According to scalar-relativistic CCSD(T), an isolated neutral Ti–I atom pair (collision: head-on, energy: CM frame, electronic state: lowest found) (remark: not checked against measurements) has a distance of closest approach at 30 eV of 1.458 Å, a distance of closest approach at 100 eV of 1.149 Å, a distance of closest approach at 300 eV of 0.873 Å, a distance of closest approach at 1000 eV of 0.614 Å and a distance of closest approach at 3000 eV of 0.4283 Å.

According to r2SCAN+rVV10, HfI4 adsorbed on bare cubic TaN(100), distorted (in-plane cell area 1.54 nm²) (remark: the ideal slab's distortion is peculiar to this cell) has a closest approach of the molecule's Hf to any surface N atom of 2.07 Å, a closest approach of the molecule's I to any surface Ta atom of 2.88 Å, a maximum relative elongation of the molecule's Hf–I bonds on adsorption of 8 % and a net molecular charge in the adsorbed state (Bader partitioning) of -0.50 e.

At the r2SCAN+rVV10//rev-vdW-DF2 level, the reaction Ni(CH2CHCH2)(Cp)* → Ni(CH2CHCH2)* + (Cp)* on Al/Ni-terminated NiAl(110) precovered with 12.8 Al per nm² (slab cell with a surface area of 0.94 nm²) (remark: this method puts whole depositions too far uphill; the surface itself rearranges) shows a surface reaction energy ΔE, each adsorbate in its own cell of -2.29 eV.

At the r2SCAN on r2SCAN+rVV10 geometries level, a surface Co atom (bonded to 9 Co, and to Cl and Hf of the adsorbate; 0.1 Å above the adsorbate-free surface's top heavy atom) beside the adsorbed product of the step HfCl4 → HfCl3* + Cl* on bare Co(0001) (coverage 1.19 per nm²) (remark: the product may have lower forms) shows a ground-state QTAIM charge of Co of 0.08 e, a Bader charge of Co with the core hole (hole charge included) of -0.03 e, a m_spin at the Co site (ground state) of 1.86 μ_B and a site-resolved Co spin moment after core-hole creation of 0.52 μ_B.

According to HSE06 on r2SCAN geometries, a Zn atom (neighbours O at 1.88, 1.90 and 1.98 Å; H at 1.75 Å; nearest metal Ga at 2.98 Å; 1.75 Å from the defect) at an O vacancy holding one H (charge 0; as H on metal; the missing O was bonded to 2 In and 1 Zn; nearest metals In at 1.8 Å, Zn at 2.0 Å, In at 2.2 Å, In at 3.5 Å and Ga at 3.5 Å) in amorphous 4:2:3 indium-gallium-zinc oxide (remark: a learned potential made the glass; it may ionize in a larger cell; this form is never the stable one in HSE06) has a s-orbital spin population in the atom's PAW sphere of 0.006 electrons, a p contribution to the atom's net spin in its projector augmented-wave (PAW) sphere of 0.025 electrons and a local d spin magnetization in the PAW sphere of 0.016 electrons.

According to rev-vdW-DF2, the band of the bend of SiH bonded to three Si (2 modes per cell) at the reacting site after the step GeH4(g) → GeH3* + H* (at two neighbouring top atoms (bare Si and bare Si)) on otherwise H-passivated (111) surface of Si (1.2 nm² per periodic cell) (remark: the product may have lower forms) has a harmonic vibrational frequency (intensity-weighted average) of 606 cm-1.

At the CCSD(T)//ωB97X-D3(BJ) level, the gas-phase dissociation AuMe(N2) → Au(N2) + CH3 (remark: not checked against measurements; a ligand is only loosely held, with no true bond) shows a dissociation energy at 0 K of 3.20 eV.

According to ωB97X-D3(BJ), the gas-phase silylation BCl3 + Si2Cl6 → BCl2SiCl3 + SiCl4 has a S(TS) − S(separated reactants) at 298 K and 1 bar on the singlet spin surface of -188.3 J/(mol K) and a zero-point energy correction to the activation enthalpy from separated reactants (singlet pathway) of 0.9 kJ mol⁻¹.

According to scalar-relativistic Hartree-Fock, an isolated pair of neutral Al and Xe atoms (lowest electronic state found, relative to the separate atoms) (remark: not checked against measurements) has a pair potential V(r) at r = 1.2 Å of 70.16 eV, a pair potential V(r) at r = 1.3 Å of 51.24 eV, a pair potential V(r) at r = 1.4 Å of 37.38 eV, a pair potential V(r) at r = 1.5 Å of 27.18 eV, a pair potential V(r) at r = 1.6 Å of 19.73 eV and a pair potential V(r) at r = 1.8 Å of 10.48 eV.

According to r²SCAN, interstitial C at the coincidence interface of C54 TiSi2(001) with Ta-terminated WC-type TaN(0001) (one solute atom in 1.38 nm², cells matched 7:19 at the surfaces, in-plane twist 4.2°, TaN strains -1.2% and -1.8%, abc setting ordered shortest to longest) (remark: not checked against measurements; an idealized interface, with no sites tried inside the TaN; the host has moments that may be an artifact; the conductor would break within itself first) has an E_seg^FS, interstitial solute from bulk TiSi2 to the TaN fracture surface (negative = bound) of -2.29 eV.

According to r²SCAN, the H(i)–H(i) center in cubic yttrium sesquioxide in Ia-3 (net charge 0 e) has a q_Bader(O) for one atom 4.7 Å from the defect center of -1.47 e, a q_Bader(O) for one atom 4.9 Å from the defect center of -1.47 e and a q_Bader(O) for one atom 5.9 Å from the defect center of -1.46 e.

At the HSE06 on r2SCAN geometries level, a Zn atom (bonded to 4 O at 1.89 to 2.01 Å) in indium zinc oxide (amorphous, 1 In per 2 Zn) (quenched, defect-free, sample ID 2) (remark: such values missed their lab check; a learned potential made the glass) shows a zinc-67 quadrupolar coupling C_Q of 20.4 MHz.